Computed values

When ZnSiN2 [R-3m, rhombohedral] is calculated with PET-OMat-S (machine-learned potential), the shear modulus (Hill average) is 78.25 GPa, the Young's modulus (Hill average) is 210.0 GPa, the elastic constant C11 is 484.8 GPa, the elastic constant C12 is 139.9 GPa, the elastic constant C13 is 98.09 GPa and the elastic constant C33 is 370.9 GPa.